Simulation summary

ScGeSbTe4 in P2 by SCAN (remark: doubtful: it includes the strain energy of another functional's geometry) -> formation energy per atom -0.41 eV per atom
MgAl2 in Fd-3m, -0.75% biaxial strain in the (001) plane by MACE-MPA-0 (machine-learned potential) (remark: without LO-TO splitting) -> top zone-centre optical mode 310 1/cm
BeCd3Se2Te2 in P3m1 by DFT-LDA -> calculated E_gap 0.21 eV
ordered TiSnS0.5Se3.5, ultrathin sheet, with the lattice vectors of Zr2Sn2SSe7 by r2SCAN meta-GGA -> workfunction 6.06 eV
1T-NiTe2 in P-3m1 by DFT (PBEsol) -> electronic DOS in a window of about ±0.2 eV centered on the Fermi energy 0.531 states/eV per atom, mean Fermi speed 6.008 10⁵ m/s, direction-averaged Drude plasma frequency 5.380 eV, intraband plasma energy for polarisation parallel to the basal plane 5.462 eV, free-carrier plasma energy in the c direction 5.213 eV, direction-averaged ρλ 12.56 10⁻¹⁶ Ω m²
FePtPdNi in Pmmm, +1% uniaxial strain along [001] by DFT (PBE) -> electronic DOS in a window of about ±0.2 eV centered on the Fermi energy 0.835 states/eV per atom, mean Fermi speed 3.054 10⁵ m/s, electron spin polarization in an energy window around E_F -57.91 %, maximum site-projected spin moment 3.155 Bohr magnetons, strain energy 0.724 meV/atom, axial stress under uniaxial loading (tensile positive) 1.667 GPa
MnTe in P6_3/mmc, (0001) in-plane biaxial strain of +1% by r2SCAN meta-GGA -> magnetic moment 0.00 μ_B/atom
B2 AuMg in Pm-3m, +3.6% strain along the [001] axis, no transverse cell relaxation by EAM (force field) -> strain energy 6.161 meV/atom, axial stress under uniaxial loading (tensile positive) 2.762 GPa